Computed values

Calculations on FrLuHgS3 in Cmcm with r2SCAN+rVV10 yield an electron effective mass m* of 0.34 m_e.

With r2SCAN+rVV10, we obtain for calcium indium arsenide (CaIn2As2) in #166 an electron effective mass m* of 0.06 m_e.

With r2SCAN+rVV10, we obtain for yttrium silver telluride (YAgTe2) in #113 an electron effective mass m* of 0.54 m_e.

Calculations on ordered Ba0.25Sr0.75TiO3 in #123 with DFT (r2SCAN) yield an electron effective mass m* of 0.71 m_e.

With r2SCAN+rVV10, we obtain for Ba2OSe in #129 an electron effective mass m* of 0.47 m_e.

Calculations on sodium beryllium fluoride (Na2BeF4) in #14 with DFT (r2SCAN) yield an electron effective mass m* of 0.63 m_e.

Calculations on potassium cadmium zinc fluoride (K3Cd2ZnF9) in #164 with DFT (r2SCAN) yield an electron effective mass m* of 0.48 m_e.

With DFT (r2SCAN), we obtain for Sr4GaNbO8 in P21/c an electron effective mass m* of 1.80 m_e.

Calculations on rubidium lead oxide (Rb4PbO3) in #61 with DFT (r2SCAN) yield an electron effective mass m* of 0.93 m_e.

With DFT (r2SCAN), we obtain for potassium sodium indium fluoride (KNa2InF6) in #146 an electron effective mass m* of 0.65 m_e.

Calculations on Ba2NNbO3 in #63 with DFT (r2SCAN) yield an electron effective mass m* of 0.32 m_e.

With r2SCAN+rVV10, we obtain for potassium promethium erbium telluride (K2PmErTe4) in #10 an electron effective mass m* of 0.51 m_e.

Calculations on lithium silver protactinium selenide (Li2AgPaSe4) in #10 with DFT (r2SCAN) yield an electron effective mass m* of 9.30 m_e.

Calculations on K2O3Se2Ti2 in #12 with DFT (r2SCAN) yield an electron effective mass m* of 5.20 m_e.

With r2SCAN+rVV10, we obtain for La5AuSe8 in I-4 an electron effective mass m* of 0.74 m_e.

Calculations on rubidium rhodium sulfide (RbRh5S8) in #12 with DFT (r2SCAN) yield an electron effective mass m* of 2.10 m_e.